{"formula": "reaction MoO(OH)I2* + H* → MoOI2* + H2O* on the Mo(111) surface", "xc": "RPBE//rev-vdW-DF2", "remark": "the barrier may be far too high, as the path may not begin at the reactant's lowest pose; probably too high; only an estimate, as no saddle converged", "activation energy E_a (reference: reactants adsorbed separately) [eV]": 2.53}
{"formula": "the gas-phase reaction AlMe2(OEt) → AlHMe2 + MeCHO", "xc": "transition-state theory on r²SCAN-D4//PBE0-D3(BJ)", "remark": "not checked against measurements; the saddle lies below the separated products", "log10(k∞/s⁻¹) at 200 °C": -4.4, "log10(k∞/s⁻¹) at 300 °C": -0.5, "log10(k∞/s⁻¹) at 400 °C": 1.5}